Calculated properties

At the LAK on r2SCAN geometries level, an O atom (bonded to 1 In, 1 Ga and 2 Zn; 3.88 Å from the defect) at an O vacancy (charge +2; the missing O was bonded to 1 In, 1 Ga and 1 Zn; nearest metals In at 2.1 Å, Ga at 2.3 Å, Zn at 2.4 Å, In at 3.0 Å and In at 3.4 Å) in amorphous InGaZnO4 (remark: such values missed their lab check; a learned potential made the glass) shows a quadrupole coupling C_Q of ¹⁷O of -3.18 MHz.